Relaxed structures from a DFT study of the reaction O-ZnCl* + H → O-Zn* + HCl (ligand's removal by a hydrogen atom; following O-H* + ZnCl2 → O-ZnCl* + HCl; the grafted Zn is bonded to one O and one OH of the surface) on α-cristobalite SiO2(101) with 4.9 single silanols per nm²

They can include metastable forms and reference structures, such as a clean host or a free molecule. Learned potentials proposed many of the starting structures, and made any amorphous part.

A slab (ClH15O64Si32Zn), relaxed in r2SCAN+rVV10 with the first 40 atoms held:
113
Lattice="12.8567 0 0 -2.0524 12.6918 0 0 0 22.5" pbc="T T F"
H 7.08 2.814 6
H 3.353 5.987 6
H -0.375 9.16 6
H 8.755 12.333 6
H 1.73 0.184 6.474
H 10.859 3.357 6.474
H 7.132 6.53 6.474
H 3.405 9.703 6.474
O 5.86 1.102 7.332
O 2.133 4.275 7.332
O 11.262 7.448 7.332
O 7.535 10.621 7.332
Si 6.589 2.542 7.355
Si 2.862 5.715 7.355
Si -0.866 8.888 7.355
Si 8.264 12.061 7.355
Si 2.254 0.295 7.843
O 9.267 0.518 7.774
Si 11.383 3.467 7.843
O 5.539 3.691 7.774
Si 7.656 6.64 7.843
O 1.812 6.864 7.774
Si 3.929 9.813 7.843
O 10.941 10.037 7.774
O 0 2.816 7.898
O 9.129 5.989 7.898
O 5.402 9.162 7.898
O 1.675 12.335 7.898
Si 5.232 0.017 8.345
O 2.383 1.84 8.29
Si 1.505 3.19 8.345
O 11.512 5.013 8.29
Si 10.634 6.363 8.345
O 7.785 8.186 8.29
Si 6.907 9.536 8.345
O 4.058 11.358 8.29
O 7.806 2.577 8.414
O 4.078 5.75 8.414
O 0.351 8.923 8.414
O 9.481 12.096 8.414
Si 9.106 1.718 8.856
O 10.407 2.677 8.862
Si 5.379 4.894 8.853
O 6.68 5.85 8.864
Si 1.651 8.068 8.853
O 2.955 9.02 8.864
Si 10.775 11.237 8.85
O -0.774 12.187 8.865
O 5.249 0.623 9.841
O 1.523 3.825 9.828
O 10.655 7.009 9.821
O 6.942 10.187 9.812
O 10.532 10.655 10.337
O 8.926 1.15 10.355
O 5.191 4.348 10.365
O 1.468 7.513 10.362
O 9.201 5.334 11.223
O 5.442 8.56 11.223
Si 6.24 9.984 11.24
Si 4.604 0.418 11.305
O 0.098 2.145 11.256
Si 0.861 3.574 11.275
Si 9.976 6.755 11.257
O 1.684 11.736 11.315
O 5.234 11.197 11.531
O 3.626 1.67 11.608
O -0.162 4.781 11.608
O 8.944 7.952 11.589
Si 9.388 1.353 11.897
Si 5.663 4.562 11.9
Si 1.907 7.724 11.906
Si 11.027 10.834 11.866
O -0.362 10.182 12.031
O 10.868 0.754 12.138
O 7.131 3.959 12.155
O 3.389 7.135 12.176
O 9.501 2.924 12.269
O 5.777 6.141 12.271
Si 4.938 7.506 12.337
O 2.035 9.292 12.302
O -1.683 12.393 12.26
O 5.75 0.399 12.437
Si 12.419 1.099 12.384
O 2.022 3.612 12.401
Si 8.687 4.308 12.379
O 11.134 6.775 12.386
O 7.399 9.964 12.365
Si 1.143 10.649 12.381
Si -0.404 5.911 12.747
Si 8.7 9.08 12.727
O 8.338 0.578 12.837
Si 3.359 2.774 12.761
O 0.861 6.918 12.833
O 9.989 10.051 12.835
Si 5.038 12.228 12.794
O 4.604 3.805 12.855
O 8.921 5.016 13.829
O 5.182 8.24 13.816
O 1.298 11.331 13.847
O -0.199 1.765 13.851
H 6.123 8.308 14.071
O 8.274 8.351 14.125
O 4.902 11.412 14.147
H 0.704 1.718 14.192
O 3.02 2.049 14.177
H 9.821 4.963 14.18
O -0.761 5.202 14.167
H 8.646 7.48 14.308
H 3.491 1.237 14.39
H -0.343 4.359 14.37
Zn 4.039 9.891 14.582
H 1.33 10.728 14.607
Cl 2.486 9.032 15.731

A slab (ClH15O64Si32Zn), relaxed in r2SCAN+rVV10 with the first 40 atoms held:
113
Lattice="12.8567 0 0 -2.0524 12.6918 0 0 0 22.5" pbc="T T F"
H 7.08 2.814 6
H 3.353 5.987 6
H -0.375 9.16 6
H 8.755 12.333 6
H 1.73 0.184 6.474
H 10.859 3.357 6.474
H 7.132 6.53 6.474
H 3.405 9.703 6.474
O 5.86 1.102 7.332
O 2.133 4.275 7.332
O 11.262 7.448 7.332
O 7.535 10.621 7.332
Si 6.589 2.542 7.355
Si 2.862 5.715 7.355
Si -0.866 8.888 7.355
Si 8.264 12.061 7.355
Si 2.254 0.295 7.843
O 9.267 0.518 7.774
Si 11.383 3.467 7.843
O 5.539 3.691 7.774
Si 7.656 6.64 7.843
O 1.812 6.864 7.774
Si 3.929 9.813 7.843
O 10.941 10.037 7.774
O 0 2.816 7.898
O 9.129 5.989 7.898
O 5.402 9.162 7.898
O 1.675 12.335 7.898
Si 5.232 0.017 8.345
O 2.383 1.84 8.29
Si 1.505 3.19 8.345
O 11.512 5.013 8.29
Si 10.634 6.363 8.345
O 7.785 8.186 8.29
Si 6.907 9.536 8.345
O 4.058 11.358 8.29
O 7.806 2.577 8.414
O 4.078 5.75 8.414
O 0.351 8.923 8.414
O 9.481 12.096 8.414
Si 9.107 1.72 8.852
O 10.407 2.675 8.864
Si 5.379 4.896 8.854
O 6.681 5.849 8.863
Si 1.649 8.064 8.852
O 2.952 9.02 8.863
Si 10.779 11.236 8.855
O -0.776 12.193 8.862
O 5.23 0.636 9.846
O 1.516 3.829 9.823
O 10.651 7.007 9.822
O 6.953 10.187 9.815
O 1.454 7.466 10.338
O 10.575 10.656 10.347
O 8.915 1.148 10.354
O 5.198 4.347 10.363
O 0.059 2.166 11.248
O 9.205 5.341 11.24
O 5.451 8.524 11.185
Si 6.259 9.924 11.236
Si 4.532 0.419 11.286
Si 0.838 3.587 11.262
Si 9.98 6.764 11.263
O 1.675 11.717 11.291
O 5.234 11.139 11.543
O -0.183 4.796 11.589
O 8.952 7.965 11.595
O 3.589 1.671 11.658
Si 9.394 1.36 11.888
Si 5.669 4.579 11.898
Si 1.92 7.706 11.872
Si 11.057 10.851 11.885
O 10.857 0.747 12.146
O 3.398 7.098 12.119
O -0.345 10.212 12.12
O 7.131 3.957 12.158
O 2.041 9.271 12.212
O 9.489 2.92 12.278
O 5.792 6.147 12.278
Si 4.933 7.51 12.349
O -1.679 12.421 12.25
O 5.708 0.387 12.434
Si 12.413 1.111 12.381
O 1.996 3.621 12.385
Si 8.684 4.315 12.39
O 11.139 6.791 12.391
O 7.389 9.943 12.388
Si 1.19 10.637 12.433
Si -0.398 5.922 12.739
Si 8.72 9.086 12.745
Si 5.027 12.249 12.686
O 8.325 0.559 12.819
Si 3.34 2.818 12.787
O 4.606 3.822 12.848
O 0.878 6.91 12.823
O 9.98 10.09 12.829
O -0.217 1.785 13.845
O 8.926 5.004 13.845
O 5.146 8.274 13.782
O 1.422 11.223 13.889
H 4.854 10.505 14.129
O 4.685 11.462 14.107
H 0.664 1.69 14.229
O 3.007 2.172 14.231
H 9.83 4.953 14.187
O -0.752 5.202 14.157
H 6.034 8.196 14.16
O 8.358 8.364 14.158
H 8.739 7.496 14.331
H -0.331 4.359 14.351
Zn 2.724 12.181 14.68
H 3.706 2.023 14.891
Cl 5.259 1.019 16.064

A slab (ClH15O64Si32Zn), relaxed in r2SCAN+rVV10 with the first 40 atoms held:
113
Lattice="12.8567 0 0 -2.0524 12.6918 0 0 0 22.5" pbc="T T F"
H 7.08 2.814 6
H 3.353 5.987 6
H -0.375 9.16 6
H 8.755 12.333 6
H 1.73 0.184 6.474
H 10.859 3.357 6.474
H 7.132 6.53 6.474
H 3.405 9.703 6.474
O 5.86 1.102 7.332
O 2.133 4.275 7.332
O 11.262 7.448 7.332
O 7.535 10.621 7.332
Si 6.589 2.542 7.355
Si 2.862 5.715 7.355
Si -0.866 8.888 7.355
Si 8.264 12.061 7.355
Si 2.254 0.295 7.843
O 9.267 0.518 7.774
Si 11.383 3.467 7.843
O 5.539 3.691 7.774
Si 7.656 6.64 7.843
O 1.812 6.864 7.774
Si 3.929 9.813 7.843
O 10.941 10.037 7.774
O 0 2.816 7.898
O 9.129 5.989 7.898
O 5.402 9.162 7.898
O 1.675 12.335 7.898
Si 5.232 0.017 8.345
O 2.383 1.84 8.29
Si 1.505 3.19 8.345
O 11.512 5.013 8.29
Si 10.634 6.363 8.345
O 7.785 8.186 8.29
Si 6.907 9.536 8.345
O 4.058 11.358 8.29
O 7.806 2.577 8.414
O 4.078 5.75 8.414
O 0.351 8.923 8.414
O 9.481 12.096 8.414
Si 9.106 1.72 8.85
O 10.407 2.675 8.864
Si 5.376 4.892 8.857
O 6.68 5.845 8.864
Si 1.647 8.066 8.851
O 2.956 9.015 8.865
Si 10.782 11.239 8.85
O -0.774 12.195 8.862
O 5.28 0.652 9.824
O 1.542 3.832 9.823
O 10.636 6.996 9.829
O 6.931 10.152 9.838
O 8.921 1.14 10.349
O 1.414 7.51 10.349
O 10.594 10.669 10.347
O 5.169 4.33 10.359
Si 4.59 0.36 11.247
O 0.078 2.161 11.212
O 1.779 11.627 11.183
Si 0.874 3.571 11.263
O 9.203 5.338 11.275
Si 9.99 6.756 11.287
O 5.53 8.45 11.265
Si 6.302 9.873 11.293
O 3.564 1.555 11.584
O -0.137 4.776 11.609
O 8.984 7.966 11.646
O 5.261 11.073 11.636
Si 9.419 1.353 11.875
Si 5.644 4.49 11.901
Si 1.918 7.677 11.876
Si -1.756 10.88 11.871
O 3.387 7.028 12.031
O 10.887 0.739 12.119
O 7.125 3.886 12.098
O -0.291 10.248 12.088
O -1.624 12.448 12.243
O 9.508 2.911 12.267
O 2.07 9.231 12.311
O 5.755 0.373 12.382
Si 12.435 1.122 12.357
O 2.032 3.552 12.393
Si 8.66 4.285 12.387
O 5.733 6.041 12.35
O 11.171 6.763 12.388
Si 4.912 7.431 12.367
O 7.453 9.919 12.423
Si 1.249 10.641 12.375
Si 3.34 2.666 12.744
Si 5.05 12.257 12.706
O 8.374 0.539 12.822
O 4.615 3.656 12.834
Si -0.379 5.892 12.762
O 0.895 6.889 12.847
Si 8.808 9.1 12.8
O 10.048 10.131 12.832
O -0.209 1.816 13.817
O 5.094 8.23 13.766
O 1.56 11.354 13.781
O 8.794 4.932 13.868
O 3.007 1.9 14.141
H 3.276 0.972 14.195
H 0.686 1.759 14.179
H 9.684 5.072 14.214
O -0.717 5.166 14.175
O 4.735 11.568 14.194
H -0.415 4.259 14.296
O 8.714 8.46 14.278
H 8.132 7.707 14.41
H 4.608 8.025 14.574
H 5.448 11.05 14.591
Zn 2.918 10.641 14.766
Cl 3.535 9.345 16.314

A slab (ClH15O64Si32Zn), relaxed in r2SCAN+rVV10 with the first 40 atoms held:
113
Lattice="12.8567 0 0 -2.0524 12.6918 0 0 0 22.5" pbc="T T F"
H 7.08 2.814 6
H 3.353 5.987 6
H -0.375 9.16 6
H 8.755 12.333 6
H 1.73 0.184 6.474
H 10.859 3.357 6.474
H 7.132 6.53 6.474
H 3.405 9.703 6.474
O 5.86 1.102 7.332
O 2.133 4.275 7.332
O 11.262 7.448 7.332
O 7.535 10.621 7.332
Si 6.589 2.542 7.355
Si 2.862 5.715 7.355
Si -0.866 8.888 7.355
Si 8.264 12.061 7.355
Si 2.254 0.294 7.843
O 9.266 0.518 7.774
Si 11.383 3.467 7.843
O 5.539 3.691 7.774
Si 7.656 6.64 7.843
O 1.812 6.864 7.774
Si 3.929 9.813 7.843
O 10.942 10.037 7.774
O 0 2.816 7.898
O 9.129 5.989 7.898
O 5.402 9.162 7.898
O 1.675 12.335 7.898
Si 5.232 0.017 8.345
O 2.383 1.84 8.29
Si 1.505 3.19 8.345
O 11.512 5.013 8.29
Si 10.634 6.363 8.345
O 7.785 8.186 8.29
Si 6.907 9.536 8.345
O 4.058 11.358 8.29
O 7.806 2.577 8.414
O 4.078 5.75 8.414
O 0.351 8.923 8.414
O 9.48 12.096 8.414
Si 9.103 1.718 8.846
Si 5.379 4.893 8.85
O 10.409 2.67 8.865
O 6.681 5.848 8.865
Si 1.649 8.065 8.86
O 2.955 9.015 8.864
Si 10.776 11.243 8.854
O -0.771 12.19 8.866
O 5.264 0.65 9.829
O 1.554 3.806 9.834
O 10.674 7.001 9.825
O 6.919 10.163 9.831
O 8.883 1.133 10.332
O 5.201 4.303 10.346
O 1.448 7.501 10.362
O 10.536 10.736 10.37
O 0.166 2.067 11.236
O 9.276 5.28 11.219
O 1.868 11.557 11.2
Si 4.661 0.297 11.28
Si 0.911 3.505 11.275
Si 10.036 6.709 11.273
O 5.549 8.457 11.282
Si 6.301 9.892 11.296
O -0.129 4.677 11.638
O 9.009 7.892 11.647
O 3.581 1.453 11.676
O 5.273 11.076 11.674
Si 9.432 1.301 11.842
Si 5.725 4.487 11.868
Si 1.949 7.654 11.9
Si 11.085 10.834 11.888
O 10.905 0.643 11.963
O -0.295 10.211 11.959
O 7.2 3.876 12.081
O 3.432 7.04 12.065
O 9.589 2.861 12.241
Si 8.749 4.237 12.349
O 5.802 6.035 12.292
O 5.822 0.368 12.394
Si 12.406 1.068 12.355
O 2.096 3.514 12.388
O 11.209 6.707 12.387
Si 4.965 7.419 12.388
O 2.036 9.194 12.365
O 7.498 9.921 12.38
Si 1.23 10.598 12.365
O -1.64 12.379 12.43
Si 3.428 2.668 12.71
O 8.421 0.536 12.832
O 4.696 3.646 12.809
Si -0.346 5.825 12.765
O 0.937 6.8 12.837
Si 8.788 9.037 12.774
O 10.081 10.01 12.848
Si 5.1 12.228 12.809
O 12.514 1.894 13.754
O 8.945 4.914 13.817
O 1.357 11.345 13.766
O 5.074 8.063 13.87
O 3.198 1.905 14.177
H -0.456 4.156 14.234
H 9.84 4.88 14.179
O -0.686 5.093 14.18
H 5.957 8.235 14.22
O 8.432 8.353 14.203
O 4.976 11.618 14.297
H 8.77 7.469 14.375
H 4.286 10.968 14.455
H -0.147 1.412 14.576
Zn 0.408 12.642 14.561
H 2.901 2.45 14.916
Cl 1.108 0.469 16.121

A slab (ClH15O64Si32Zn), relaxed in r2SCAN+rVV10 with the first 40 atoms held:
113
Lattice="12.8567 0 0 -2.0524 12.6918 0 0 0 25" pbc="T T F"
H 7.08 2.814 6
H 3.353 5.987 6
H -0.375 9.16 6
H 8.755 12.333 6
H 1.73 0.184 6.474
H 10.859 3.357 6.474
H 7.132 6.53 6.474
H 3.405 9.703 6.474
O 5.86 1.102 7.332
O 2.133 4.275 7.332
O 11.262 7.448 7.332
O 7.535 10.621 7.332
Si 6.589 2.542 7.355
Si 2.862 5.715 7.355
Si -0.866 8.888 7.355
Si 8.264 12.061 7.355
Si 2.254 0.294 7.843
O 9.266 0.518 7.774
Si 11.383 3.467 7.843
O 5.539 3.691 7.774
Si 7.656 6.64 7.843
O 1.812 6.864 7.774
Si 3.929 9.813 7.843
O 10.942 10.037 7.774
O 0 2.816 7.898
O 9.129 5.989 7.898
O 5.402 9.162 7.898
O 1.675 12.335 7.898
Si 5.232 0.017 8.345
O 2.383 1.84 8.29
Si 1.505 3.19 8.345
O 11.512 5.013 8.29
Si 10.634 6.363 8.345
O 7.785 8.186 8.29
Si 6.907 9.536 8.345
O 4.058 11.358 8.29
O 7.806 2.577 8.414
O 4.078 5.75 8.414
O 0.351 8.923 8.414
O 9.48 12.096 8.414
Si 9.103 1.719 8.846
O 10.409 2.671 8.866
Si 5.379 4.892 8.85
O 6.681 5.847 8.865
Si 1.649 8.064 8.86
O 2.955 9.015 8.863
Si 10.776 11.243 8.854
O -0.772 12.19 8.866
O 5.264 0.651 9.829
O 1.554 3.806 9.834
O 10.675 6.999 9.826
O 6.919 10.162 9.831
O 8.883 1.135 10.332
O 5.199 4.304 10.346
O 1.448 7.501 10.362
O 10.536 10.735 10.37
O 0.167 2.067 11.235
O 9.278 5.277 11.218
O 1.869 11.556 11.2
Si 4.661 0.296 11.28
Si 0.912 3.504 11.275
Si 10.038 6.707 11.274
O 5.549 8.455 11.281
Si 6.302 9.89 11.296
O -0.129 4.676 11.638
O 9.009 7.889 11.647
O 3.581 1.452 11.677
O 5.274 11.073 11.676
Si 9.432 1.301 11.843
Si 5.725 4.486 11.867
Si 1.949 7.653 11.9
Si 11.086 10.833 11.888
O 10.905 0.644 11.962
O -0.294 10.21 11.959
O 7.2 3.874 12.076
O 3.432 7.039 12.064
O 9.588 2.86 12.245
Si 8.747 4.236 12.348
O 5.802 6.034 12.293
O 5.823 0.367 12.393
Si 12.407 1.068 12.355
O 2.096 3.513 12.388
O 11.21 6.704 12.389
Si 4.965 7.418 12.388
O 2.037 9.193 12.365
O 7.499 9.918 12.381
Si 1.231 10.597 12.365
O -1.641 12.378 12.429
Si 3.429 2.667 12.711
O 8.422 0.534 12.832
O 4.697 3.645 12.809
Si -0.345 5.823 12.766
O 0.937 6.8 12.838
Si 8.789 9.034 12.774
O 10.082 10.008 12.848
Si 5.101 12.226 12.809
O 12.515 1.894 13.753
O 8.938 4.916 13.816
O 1.358 11.344 13.766
O 5.073 8.062 13.87
O 3.198 1.904 14.178
H -0.453 4.152 14.231
H 9.831 4.877 14.184
O -0.68 5.089 14.182
H 5.954 8.237 14.221
O 8.438 8.348 14.203
O 4.976 11.617 14.297
H 8.764 7.457 14.365
H 4.281 10.973 14.456
H -0.15 1.412 14.576
Zn 0.409 12.641 14.563
H 2.903 2.449 14.917
Cl 1.109 0.466 16.123

A slab (H15O64Si32Zn, net moment 1 μB), relaxed in r2SCAN+rVV10 with the first 40 atoms held:
112
Lattice="12.8567 0 0 -2.0524 12.6918 0 0 0 25" pbc="T T F"
H 7.08 2.814 6
H 3.353 5.987 6
H -0.375 9.16 6
H 8.755 12.333 6
H 1.73 0.184 6.474
H 10.859 3.357 6.474
H 7.132 6.53 6.474
H 3.405 9.703 6.474
O 5.86 1.102 7.332
O 2.133 4.275 7.332
O 11.262 7.448 7.332
O 7.535 10.621 7.332
Si 6.589 2.542 7.355
Si 2.862 5.715 7.355
Si -0.866 8.888 7.355
Si 8.264 12.061 7.355
Si 2.254 0.294 7.843
O 9.266 0.518 7.774
Si 11.383 3.467 7.843
O 5.539 3.691 7.774
Si 7.656 6.64 7.843
O 1.812 6.864 7.774
Si 3.929 9.813 7.843
O 10.942 10.037 7.774
O 0 2.816 7.898
O 9.129 5.989 7.898
O 5.402 9.162 7.898
O 1.675 12.335 7.898
Si 5.232 0.017 8.345
O 2.383 1.84 8.29
Si 1.505 3.19 8.345
O 11.512 5.013 8.29
Si 10.634 6.363 8.345
O 7.785 8.186 8.29
Si 6.907 9.536 8.345
O 4.058 11.358 8.29
O 7.806 2.577 8.414
O 4.078 5.75 8.414
O 0.351 8.923 8.414
O 9.48 12.096 8.414
Si 9.102 1.719 8.85
Si 5.379 4.893 8.846
O 10.41 2.67 8.866
O 6.682 5.847 8.866
Si 1.65 8.066 8.854
O 2.956 9.015 8.863
Si 10.778 11.239 8.855
O -0.775 12.194 8.865
O 5.256 0.665 9.82
O 1.536 3.805 9.84
O 10.686 6.994 9.828
O 6.927 10.162 9.832
O 8.879 1.156 10.345
O 5.188 4.304 10.339
O 1.45 7.494 10.352
O 10.563 10.691 10.359
O 9.296 5.252 11.206
O 1.856 11.59 11.208
Si 4.65 0.328 11.276
O 0.173 2.074 11.279
Si 0.925 3.504 11.296
Si 10.044 6.688 11.269
O 5.554 8.474 11.297
Si 6.318 9.902 11.303
O 9.002 7.856 11.644
O 3.588 1.494 11.674
O -0.125 4.669 11.686
O 5.303 11.093 11.682
Si 9.437 1.298 11.856
Si 5.727 4.494 11.851
Si 1.984 7.678 11.873
Si -1.744 10.805 11.88
O 10.909 0.647 11.955
O 7.199 3.861 12.035
O 3.448 7.021 12.035
O -0.263 10.195 11.988
O 9.592 2.855 12.293
Si 8.737 4.226 12.332
O 5.836 6.045 12.264
O 2.094 9.216 12.318
O 5.837 0.405 12.364
Si 12.418 1.035 12.371
O 2.11 3.531 12.404
O 11.211 6.679 12.393
Si 4.975 7.414 12.38
O 7.52 9.904 12.386
Si 1.262 10.613 12.385
O -1.643 12.351 12.381
Si 3.445 2.686 12.738
O 4.705 3.685 12.816
Si -0.303 5.86 12.762
O 0.959 6.855 12.833
Si 8.808 9.01 12.77
O 10.107 9.971 12.835
Si 5.09 12.247 12.807
O 8.434 0.528 12.852
O 8.884 4.944 13.796
O 1.433 11.328 13.793
O 12.554 1.664 13.862
O 5.042 8.015 13.881
H 12.334 2.589 14.006
O 3.271 1.942 14.205
H 9.736 4.832 14.229
O -0.531 5.116 14.207
H 8.637 7.354 14.248
H 5.888 8.327 14.218
O 8.5 8.306 14.203
O 4.882 11.637 14.287
H 4.013 11.255 14.456
Zn 0.447 12.56 14.769
H 3.199 2.509 14.978
H -0.228 5.58 14.99

A slab (H15O64Si32Zn, net moment 1 μB), relaxed in r2SCAN+rVV10 with the first 40 atoms held:
112
Lattice="12.8567 0 0 -2.0524 12.6918 0 0 0 25" pbc="T T F"
H 7.08 2.814 6
H 3.353 5.987 6
H -0.375 9.16 6
H 8.755 12.333 6
H 1.73 0.184 6.474
H 10.859 3.357 6.474
H 7.132 6.53 6.474
H 3.405 9.703 6.474
O 5.86 1.102 7.332
O 2.133 4.275 7.332
O 11.262 7.448 7.332
O 7.535 10.621 7.332
Si 6.589 2.542 7.355
Si 2.862 5.715 7.355
Si -0.866 8.888 7.355
Si 8.264 12.061 7.355
Si 2.254 0.294 7.843
O 9.266 0.518 7.774
Si 11.383 3.467 7.843
O 5.539 3.691 7.774
Si 7.656 6.64 7.843
O 1.812 6.864 7.774
Si 3.929 9.813 7.843
O 10.942 10.037 7.774
O 0 2.816 7.898
O 9.129 5.989 7.898
O 5.402 9.162 7.898
O 1.675 12.335 7.898
Si 5.232 0.017 8.345
O 2.383 1.84 8.29
Si 1.505 3.19 8.345
O 11.512 5.013 8.29
Si 10.634 6.363 8.345
O 7.785 8.186 8.29
Si 6.907 9.536 8.345
O 4.058 11.358 8.29
O 7.806 2.577 8.414
O 4.078 5.75 8.414
O 0.351 8.923 8.414
O 9.48 12.096 8.414
Si 9.103 1.718 8.848
Si 5.38 4.893 8.849
O 10.409 2.671 8.866
O 6.681 5.848 8.865
Si 1.65 8.067 8.854
O 2.956 9.017 8.862
Si 10.777 11.238 8.851
O -0.777 12.194 8.866
O 5.265 0.668 9.82
O 1.504 3.801 9.845
O 10.686 7.009 9.818
O 6.93 10.168 9.83
O 8.889 1.137 10.337
O 5.201 4.305 10.345
O 10.555 10.666 10.344
O 1.463 7.499 10.355
O 9.319 5.264 11.206
O 1.845 11.609 11.198
Si 4.658 0.336 11.276
Si 0.922 3.541 11.326
Si 10.053 6.706 11.263
O 5.572 8.474 11.295
Si 6.326 9.907 11.301
O 0.178 2.105 11.35
O 8.996 7.866 11.632
O 3.604 1.508 11.678
O -0.108 4.715 11.731
O 5.305 11.093 11.682
Si 9.45 1.293 11.845
Si 5.75 4.495 11.856
Si 2.001 7.699 11.872
Si -1.734 10.78 11.855
O 10.916 0.625 11.961
O 7.227 3.876 12.041
O 3.462 7.037 12.042
O -0.254 10.168 11.954
O 9.611 2.851 12.254
Si 8.772 4.228 12.329
O 5.846 6.047 12.269
O 2.126 9.243 12.299
O -1.623 12.332 12.332
O 5.838 0.395 12.372
Si 12.426 1.013 12.374
O 2.147 3.58 12.388
O 11.223 6.733 12.377
Si 4.992 7.418 12.382
O 7.529 9.922 12.383
Si 1.26 10.617 12.365
Si 3.457 2.708 12.731
O 8.44 0.536 12.846
O 4.738 3.675 12.825
Si -0.3 5.92 12.794
O 0.971 6.908 12.845
Si 8.811 9.015 12.761
O 10.118 9.967 12.831
Si 5.102 12.248 12.806
O 12.551 1.688 13.849
O 8.949 4.922 13.798
O 1.393 11.33 13.779
O 5.075 8.028 13.88
O 3.228 1.965 14.199
H 9.814 4.808 14.21
H 5.941 8.28 14.22
O 8.486 8.316 14.194
O -0.56 5.276 14.269
H 8.699 7.38 14.272
O 4.929 11.641 14.293
H 4.103 11.179 14.467
H 12.371 1.14 14.617
Zn 0.395 12.603 14.671
H 2.916 2.531 14.912
H -0.166 5.729 15.016

A slab (H15O64Si32Zn, net moment 1 μB), relaxed in r2SCAN+rVV10 with the first 40 atoms held:
112
Lattice="12.8567 0 0 -2.0524 12.6918 0 0 0 25" pbc="T T F"
H 7.08 2.814 6
H 3.353 5.987 6
H -0.375 9.16 6
H 8.755 12.333 6
H 1.73 0.184 6.474
H 10.859 3.357 6.474
H 7.132 6.53 6.474
H 3.405 9.703 6.474
O 5.86 1.102 7.332
O 2.133 4.275 7.332
O 11.262 7.448 7.332
O 7.535 10.621 7.332
Si 6.589 2.542 7.355
Si 2.862 5.715 7.355
Si -0.866 8.888 7.355
Si 8.264 12.061 7.355
Si 2.254 0.294 7.843
O 9.266 0.518 7.774
Si 11.383 3.467 7.843
O 5.539 3.691 7.774
Si 7.656 6.64 7.843
O 1.812 6.864 7.774
Si 3.929 9.813 7.843
O 10.942 10.037 7.774
O 0 2.816 7.898
O 9.129 5.989 7.898
O 5.402 9.162 7.898
O 1.675 12.335 7.898
Si 5.232 0.017 8.345
O 2.383 1.84 8.29
Si 1.505 3.19 8.345
O 11.512 5.013 8.29
Si 10.634 6.363 8.345
O 7.785 8.186 8.29
Si 6.907 9.536 8.345
O 4.058 11.358 8.29
O 7.806 2.577 8.414
O 4.078 5.75 8.414
O 0.351 8.923 8.414
O 9.48 12.096 8.414
Si 9.103 1.719 8.848
Si 5.38 4.893 8.848
O 10.41 2.67 8.866
O 6.681 5.849 8.865
Si 1.649 8.065 8.86
O 2.955 9.015 8.863
Si 10.777 11.24 8.852
O -0.775 12.194 8.866
O 5.252 0.66 9.824
O 1.547 3.8 9.84
O 10.678 7.008 9.821
O 6.919 10.166 9.831
O 8.884 1.142 10.338
O 5.208 4.303 10.343
O 1.449 7.501 10.361
O 10.548 10.697 10.356
O 9.288 5.283 11.21
O 1.845 11.59 11.215
Si 4.641 0.328 11.278
O 0.149 2.102 11.282
Si 0.918 3.527 11.293
Si 10.035 6.72 11.265
O 5.526 8.493 11.294
Si 6.297 9.916 11.298
O 8.993 7.893 11.63
O 3.575 1.498 11.668
O -0.112 4.711 11.65
O 5.287 11.115 11.67
Si 9.428 1.313 11.85
Si 5.734 4.511 11.86
Si 1.957 7.674 11.895
Si 11.096 10.811 11.874
O 10.896 0.649 11.979
O -0.283 10.2 11.981
O 7.206 3.895 12.085
O 3.431 7.036 12.063
O 9.591 2.872 12.25
Si 8.755 4.252 12.347
O 5.821 6.065 12.259
O 2.065 9.216 12.34
O 5.817 0.409 12.377
Si 12.408 1.051 12.355
O 2.098 3.533 12.408
O 11.203 6.733 12.383
Si 4.96 7.432 12.387
O 7.496 9.927 12.385
Si 1.241 10.614 12.388
O -1.648 12.366 12.371
Si 3.443 2.698 12.726
O 8.417 0.556 12.848
O 4.7 3.695 12.812
Si -0.344 5.866 12.765
O 0.935 6.844 12.845
Si 8.785 9.034 12.764
O 10.082 10.002 12.839
Si 5.083 12.261 12.804
O 12.542 1.806 13.802
O 8.959 4.943 13.81
O 1.386 11.346 13.793
O 5.059 8.041 13.883
O 3.28 1.944 14.196
H 9.863 4.929 14.153
O -0.704 5.152 14.188
H 5.93 8.282 14.219
O 8.451 8.336 14.193
H -0.379 4.252 14.305
H 8.715 7.417 14.307
O 4.913 11.647 14.288
H 4.087 11.185 14.463
H 12.6 1.248 14.584
Zn 0.346 12.614 14.639
H 3.321 2.5 14.981
